Simulation summary

crystal	space group	method	remark	result
UCdBr6	C2/m, monoclinic	r²SCAN+rVV10 shifted to the HSE06 gap	-	refractive index extrapolated to infinite wavelength 1.87; electronic contribution to the dielectric constant 3.51; RI at 589 nm 1.92; long-wavelength birefringence 0.067; Δn(589 nm) 0.072; νd 28
InAgSeS	I212121, orthorhombic	r²SCAN+rVV10	-	Ag 4d orbital occupancy per atom 9.8; band center ε_4d − E_VBM of occupied Ag states -3.11 eV; In 5s orbital occupancy per atom 1.0; band center ε_5s − E_VBM of occupied In states -6.55 eV; In 5p orbital occupancy per atom 1.5; Se 4p orbital occupancy per atom 4.7
SnAg2Ba2	C2/c, monoclinic	r²SCAN	-	R at λ = 450 nm 44 %; R at λ = 550 nm 52 %; R at λ = 633 nm 55 %; R at λ = 650 nm 55 %
C15H9BrClN2O3Re	P-1, triclinic	r²SCAN+rVV10	-	nearest-neighbour Re–Br distance 2.64 angstrom
PbCaRb2Sb2	Ibam, orthorhombic	r²SCAN+rVV10	-	formation enthalpy -0.7 eV/atom
Bi2BeK4	R-3m, rhombohedral	r²SCAN+rVV10	-	in-plane (ab) electron effective mass 0.24 m₀; conduction-band effective mass along c 0.23 m₀
Ni15Mn2Y2	R-3m, rhombohedral	r²SCAN	-	Drude plasma frequency 3.02 eV; rms electron group velocity at EF 2.33 ×10⁵ m/s; resistivity–mean free path product (ρλ) 17.2 ×10⁻¹⁶ Ω m²; smallest intraband plasma frequency 2.90 eV; largest principal plasma frequency 3.24 eV; resistivity–mean free path product along the best axis 14.1 ×10⁻¹⁶ Ω m²
WVTi2	F-43m, cubic	r²SCAN	-	magnetization 0.44 T; spin polarisation P(EF) 4 %
Co2MnW	P4/mmm, tetragonal	r²SCAN	-	nearest-neighbour Mn–Co distance 2.55 angstrom; nearest-neighbour W–Co distance 2.55 angstrom
TaCr2Tl2Se6	C2/m, monoclinic	r²SCAN+rVV10	-	average volume per atom 25 Å³/atom
TaHf2Ca3N6	C2/m, monoclinic	r²SCAN	-	formation enthalpy -1.7 eV/atom
Ga2InBa	Pnma, orthorhombic	r²SCAN	-	electronic DOS at the Fermi energy 0.36 per eV per atom
Ag16Ba6N	Im-3m, cubic	r²SCAN	-	color coordinate L* 79; a* value 1; b* 4; CIE 1976 a,b chroma 4
CsNaIn2I4	P2/m	r²SCAN+rVV10	-	average Bader volume per Cs atom 38.5 Å3; average Bader volume per Na atom 11.8 Å3; average Bader volume per In atom 34.0 Å3; average Bader volume per I atom 56.9 Å3
Y6Zn2Ga	Immm	r²SCAN	-	Ga 4p orbital occupancy per atom 2.7; Ga 4p-band center vs. EF (occupied states) -1.66 eV
C12H10N2O5	P-1	r²SCAN+rVV10	-	average Bader charge of C 0.31 e; average Bader charge of H 0.21 e; average Bader charge of O -0.96 e; average Bader charge of N -0.53 e
InAg	P21/m, monoclinic	r²SCAN	-	G-modulus 15.6 GPa; E 43.4 GPa; Poisson ratio 0.39; theoretical density 8.83 g/cc; modulus of hydrostatic compression 61.9 GPa; universal anisotropic index 2.2
Zn4AuPd	C2/m, monoclinic	r²SCAN	metallic, and in good metals electrons carry most of the heat	ratio of bulk to shear moduli (K/G) 4.91; P-wave velocity VP 3.89 km s⁻¹; transverse wave speed cT 1.56 km s⁻¹; mean sound velocity vm 1.76 km s⁻¹; Debye temperature TD 215 K; κL,min 0.65 W m⁻¹ K⁻¹
Sn2PtMg	Cmcm, orthorhombic	r²SCAN	-	nearest-neighbour Pt–Sn distance 2.78 angstrom; nearest-neighbour Mg–Pt distance 2.87 angstrom
Bi5Au6	Cmmm, orthorhombic	r²SCAN	-	average Bader charge of Au -0.51 e; average Bader charge of Bi 0.61 e
PdCo6Ti5	Cmmm, orthorhombic	r²SCAN	-	Ti-3d N(EF) per eV per Ti atom 0.56; Co-3d N(EF) per eV per Co atom 0.29; Pd-4d N(EF) per eV per Pd atom 0.27
InSe	Pmmn, orthorhombic	r²SCAN+rVV10	-	luminous transmittance of a 10 nm thick film 41 %; spectral width of the hyperbolic regime 0.66 eV; mean ε2 over 800–2500 nm (interband only, no Drude term) 0.70
RhRuVMg	F-43m, cubic	r²SCAN	-	absorptive part of the interband relative permittivity at 3 eV 25; absorptive part of the interband relative permittivity at 5 eV 8.1
TaZr3C4	Pm-3m, cubic	r²SCAN	-	Zr 4d orbital occupancy per atom 2.8; Ta 5d orbital occupancy per atom 3.5; C 2p orbital occupancy per atom 3.3; C 2p-band center vs. EF (occupied states) -3.41 eV
GaCoY	Pnma, orthorhombic	r²SCAN	-	mean Co spin magnetic moment including the spin polarization it induces 1.16 μB
Nb4Co5As5	I-4	r²SCAN	-	average Bader charge of Nb 1.31 e; average Bader charge of Co -0.41 e; average Bader charge of As -0.64 e
NiHfSb	F-43m, cubic	r²SCAN	-	average Bader charge of Hf 1.54 e; average Bader charge of Ni -0.88 e; average Bader charge of Sb -0.67 e
TlAm2I6	P-31m	r²SCAN+rVV10	-	net magnetization 1.4 μB/atom
V2Fe3P6O24Te	P1, triclinic	r²SCAN+U	-	Fe 3d orbital occupancy per atom 5.6; band center ε_3d − E_VBM of occupied Fe states -7.61 eV; V 3d orbital occupancy per atom 3.2; band center ε_3d − E_VBM of occupied V states -1.97 eV; P 3p orbital occupancy per atom 1.0; band center ε_3p − E_VBM of occupied P states -7.13 eV
PdCaSr	Pnma, orthorhombic	r²SCAN	-	absorptive part of the interband relative permittivity at 0.5 eV 51; absorptive part of the interband relative permittivity at 0.75 eV 41; absorptive part of the interband relative permittivity at 1 eV 38; absorptive part of the interband relative permittivity at 1.25 eV 25; absorptive part of the interband relative permittivity at 1.5 eV 16; absorptive part of the interband relative permittivity at 2 eV 7.6
Bi4RhNiLa2	P-4m2, tetragonal	r²SCAN+rVV10	-	nearest-neighbour Ni–Bi distance 2.70 angstrom; nearest-neighbour Rh–Bi distance 2.70 angstrom; shortest Bi–Bi distance 3.26 angstrom; nearest-neighbour La–Ni distance 3.26 angstrom
AlIr2Y2	Immm, orthorhombic	r²SCAN	-	Fermi-level density of states g(EF) in the presence of SOC 0.43 per eV per atom; spin-orbit-corrected cohesive energy E_coh 5.89 eV/atom